Simulation summary

- adsorbed CHOH on Si/Ti-terminated Ti5Si3(0001): optB88-vdW//rev-vdW-DF2 (remark: the same calculation in rev-vdW-DF2 missed its lab check; the program warned about an electronic state) ΔE_form with CH4, H2O and H2 gases as the energy reference 0.33 eV
- amorphous InGa3Zn2O8 with an amorphous HfO2 overlayer, O atom (bonded to 1 Ga at 1.75 Å, 1 Zn at 2.00 Å and 1 In at 2.08 Å; 3.0 Å from the defect's centre; 1.8 Å into the amorphous InGa3Zn2O8 from the interface) at an O vacancy with added F (charge +1; 0.8 Å into the amorphous InGa3Zn2O8 from the interface) in a stack: PBEsol ΔSCF on HSE06 geometries (remark: atoms' shifts narrowly missed their lab check; one small model of the interface; includes a wider rearrangement of the stack) O 1s binding energy shift relative to the average inside the defect-free amorphous InGa3Zn2O8 -0.08 eV, O 1s binding energy shift due to initial-state effects, relative to the line averaged over the interior of the amorphous InGa3Zn2O8 before the defect is introduced -0.20 eV, ΔBE(O 1s), final-state component, w.r.t. avg. BE inside defect-free a-InGa3Zn2O8 0.12 eV